DFT results

1. Al2O3 (alumina) (Pnnm, no. 58): DFT (PBEsol) bulk modulus B 64 GPa [experiment: Al2O3 (corundum, R-3c): bulk modulus = 254 GPa (adiabatic)]
2. La2AsO2 (I4/mmm, no. 139): DFT (PBEsol) mean atomic volume 21 Å³ per atom